{"formula": "Zr2Ni2Au", "sg": "P4/mbm", "xc": "DFT (r2SCAN)", "N(E) within ~0.2 eV of EF [states/eV per atom]": 0.594}
{"formula": "ZnNiPtHf", "sg": "#119", "case": "(100) slab, slab thickness = 7.9 Å", "xc": "DFT-PBEsol", "N(E) within ~0.2 eV of EF [states/eV per atom]": 0.691}
{"formula": "VSnSe4", "sg": "C2/m", "case": "sheet, 2 layers", "xc": "r²SCAN+D3(BJ)", "N(E) within ~0.2 eV of EF [states/eV per atom]": 0.342, "near-EF spin polarization [%]": 71.12, "maximum local spin moment [μB]": 1.371}
{"formula": "Al3Cu3Ni", "sg": "#160", "xc": "DFT-PBEsol", "N(E) within ~0.2 eV of EF [states/eV per atom]": 0.338, "G_Hill [GPa]": 56.01, "VRH Young's modulus [GPa]": 147.8, "elastic stiffness coefficient c11 [GPa]": 205.6, "elastic stiffness coefficient c12 [GPa]": 106.8, "elastic stiffness coefficient c13 [GPa]": 78.28}
{"formula": "Co3Si", "sg": "Cmcm", "case": "(010) surface, 7.3 Å film", "xc": "BEEF-vdW", "N(E) within ~0.2 eV of EF [states/eV per atom]": 1.028, "near-EF spin polarization [%]": -44.67, "maximum local spin moment [μB]": 1.798}
{"formula": "Sn2Pd8Pt", "case": "(001)-oriented film, ~12 Å thick, indexed on the ordered crystal's axes", "xc": "HSE12s", "N(E) within ~0.2 eV of EF [states/eV per atom]": 0.315}
{"formula": "CuLa3", "sg": "#62", "case": "(100) slab, slab thickness = 10.5 Å", "xc": "r²SCAN+SOC", "N(E) within ~0.2 eV of EF [states/eV per atom]": 1.256}
{"formula": "Ba2Sr6Ca", "sg": "C2/m", "case": "(100) surface, 12.6 Å film", "xc": "DFT-PBEsol", "remark": "doubtful", "N(E) within ~0.2 eV of EF [states/eV per atom]": 1.606}
{"formula": "Ca2CuO2Cl2", "sg": "I4/mmm", "case": "(100) surface, 9.6 Å film", "xc": "DFT-PBEsol", "N(E) within ~0.2 eV of EF [states/eV per atom]": 0.231}
{"formula": "GaZn2Rh", "sg": "#194", "case": "(0001) slab, slab thickness = 7.9 Å", "xc": "DFT (LDA)", "remark": "doubtful", "N(E) within ~0.2 eV of EF [states/eV per atom]": 0.438}
{"formula": "PdBaP", "sg": "#194", "xc": "DFT (r2SCAN)", "N(E) within ~0.2 eV of EF [states/eV per atom]": 0.592}
{"formula": "LaTiSb2", "sg": "P4/nmm", "case": "(101) surface, 11.9 Å film", "xc": "DFT-PBEsol", "N(E) within ~0.2 eV of EF [states/eV per atom]": 1.039}
{"formula": "CoGaGe", "sg": "P4/nmm", "xc": "DFT (LDA)", "N(E) within ~0.2 eV of EF [states/eV per atom]": 0.605, "maximum local spin moment [μB]": 0.000, "near-EF spin polarization [%]": 12.77}
{"formula": "Co2VSi3", "sg": "#160", "case": "(11-20) slab, slab thickness = 5.6 Å", "xc": "HISS", "N(E) within ~0.2 eV of EF [states/eV per atom]": 0.392}
{"formula": "VCl3", "sg": "P-31m", "case": "sheet, 2 layers", "xc": "DFT (LDA)", "N(E) within ~0.2 eV of EF [states/eV per atom]": 1.059, "near-EF spin polarization [%]": 100, "maximum local spin moment [μB]": 1.822}
{"formula": "ScAsTe", "sg": "#129", "xc": "DFT (LDA)", "N(E) within ~0.2 eV of EF [states/eV per atom]": 0.346}
{"formula": "VPt8", "sg": "I4/mmm", "case": "(110) surface, 5.9 Å film", "xc": "HSEsol", "N(E) within ~0.2 eV of EF [states/eV per atom]": 0.555}
{"formula": "Zn2LaAs2", "case": "(10-11)-oriented film, thickness: approx. 10 Å, indexing: ordered cell, substitution: Ga for outermost Zn", "xc": "HSEsol+SOC", "N(E) within ~0.2 eV of EF [states/eV per atom]": 0.178}
{"formula": "ZrTaCSn", "sg": "#164", "xc": "HSE12s", "N(E) within ~0.2 eV of EF [states/eV per atom]": 0.326}
{"formula": "WTa2", "sg": "#164", "case": "(10-11) slab, slab thickness = 9.2 Å", "xc": "HISS", "N(E) within ~0.2 eV of EF [states/eV per atom]": 0.694}
{"formula": "ordered LaIn0.25Ga0.75", "sg": "#166", "case": "(11-20) slab, slab thickness = 13.3 Å", "xc": "hybrid DFT (HSE06)", "remark": "doubtful: the cell's symmetry or starting geometry may have kept it from a lower structure", "N(E) within ~0.2 eV of EF [states/eV per atom]": 0.508}
{"formula": "NbW4Mo", "sg": "P3m1", "case": "(11-20) surface, 6.7 Å film", "xc": "hybrid DFT (HSE06)", "remark": "doubtful", "N(E) within ~0.2 eV of EF [states/eV per atom]": 0.644}
{"formula": "Ru2Ti3", "sg": "#123", "case": "(110) slab, slab thickness = 6.5 Å", "xc": "DFT-PBEsol", "N(E) within ~0.2 eV of EF [states/eV per atom]": 0.933}
{"formula": "Pd2PtGe4", "sg": "#166", "case": "(11-20) slab, slab thickness = 7.9 Å", "xc": "DFT (r2SCAN)", "N(E) within ~0.2 eV of EF [states/eV per atom]": 0.484}